Simulation summary

[r²SCAN] ThOs4P12 [Im-3]: Os-site Vzz = 9.43 ×10²¹ V/m², asymmetry parameter η of the Os EFG tensor = 0.00, magnitude of e²qQ/h at the Os site = 196 MHz, highest nuclear quadrupole resonance frequency of osmium = 98.1 MHz